Simulation summary

Al4C2SSe in I-4, no. 82, Sb substitutional on Se (Sb_Se), 1 in every 8 substituted | DFT (r2SCAN) | net magnetic moment of the simulation cell (spin only) 1 Bohr magnetons | largest on-site spin moment 0.250 Bohr magnetons
InAl2N3 in Imm2, (010) surface, 14.6 Å film | optB86b-vdW | theoretical energy gap 1.4 eV
Ta4AuSiC2 in P-6m2, (11-20) surface, 6.3 Å film | DFT-PBEsol | theoretical energy gap 0.0 eV
IrCoNiAl3 in Amm2, no. 38, (010)-oriented surface, 6.2-Å-thick slab | hybrid DFT (HSE06) | density of states within about 0.2 eV of the Fermi energy 0.227 states/eV per atom | spin polarisation of the electronic states near the Fermi level 6.14 % | largest on-site spin moment 1.738 Bohr magnetons
CoNiCuAl3 in P4mm, no. 99, (110)-oriented surface, 4.1-Å-thick slab | DFT-PBEsol | density of states within about 0.2 eV of the Fermi energy 0.752 states/eV per atom | spin polarisation of the electronic states near the Fermi level -26.34 % | largest on-site spin moment 0.494 Bohr magnetons
1T-PtS2, Ca substitutional on Pt (Ca_Pt), 1 in every 9 substituted | SevenNet-l3i5 (machine-learned potential) (remark: doubtful: it includes the strain energy of another functional's geometry) | substitution energy -1.5 eV
MgPd4Zn2Ga in P4/mmm, neutral Pd vacancy, 32-atom cell | DFT (r2SCAN) | density of states within about 0.4 eV of the Fermi energy 0.315 states/eV per atom
Co2ZnSi in Fm-3m, no. 225, (110)-oriented surface, 7.9-Å-thick slab | MACE-MPA-0 (machine-learned potential) | surface energy 1.5 J/m^2
Zn3N2 in Ia-3, no. 206, Li substitutional on Zn (Li_Zn), 1 in every 24 substituted | AM05 (remark: doubtful: it includes the strain energy of another functional's geometry) | substitution energy -0.4 eV
Ti4AuSiN2 in P-6m2, no. 187, As substitutional on Si (As_Si), 1 in every 4 substituted | DFT (LDA) | density of states within about 0.4 eV of the Fermi energy 0.576 states/eV per atom
β-Ga2O3 in C2/m, no. 12, Ta substitutional on Ga (Ta_Ga) (4-fold site), 1 in every 16 substituted | hybrid DFT (HSE06) (remark: doubtful: the cell isn't fully relaxed) | theoretical largest eigenvalue gap in the neighborhood of the Fermi level 3.666 eV | theoretical highest occupied to lowest unoccupied eigenvalue gap 0.000 eV | net magnetic moment of the simulation cell (spin only) 0.500 Bohr magnetons | largest on-site spin moment 0.312 Bohr magnetons [measured: undoped Ga2O3 (monoclinic, C2/m): band gap 4.9 eV]
LaNiO3 in C2/c, (010) surface, 8.2 Å film | hybrid DFT (HSE06) (remark: doubtful) | conduction band minimum below the vacuum level 6.3 eV
La2Zn3Ge in Pmm2, no. 25, Ag substitutional on Zn (Ag_Zn) (next to 2 Ge and 1 Zn), 1 in every 12 substituted | DFT (r2SCAN) | substitution energy 0.3 eV
Mg4AgGa5 in P4/mmm, no. 123, (110)-oriented surface, 8.5-Å-thick slab | DFT-PBEsol | work function 4.0 eV
HfSeTe in C2/m, no. 12 | r2SCAN+D3(BJ) | a 14.51 angstrom | lattice parameter b 3.871 angstrom | length of lattice vector c 6.682 angstrom
SrCF in C2/m, no. 12, (010)-oriented surface, 6.1-Å-thick slab | HSEsol | theoretical energy gap 4.4 eV